Computed values

| Compound | Space group | Theory | CBM effective mass [m_e] |
|---|---|---|---|
| Cl4FeH4N | I41/a | r2SCAN+U+rVV10 | 38.00 |